DFT results

formula & space group & functional & formation energy [eV per atom] \\
\hline
tetragonal Na2BeGeO4 & I-4, No. 82 & r²SCAN & -2.20 \\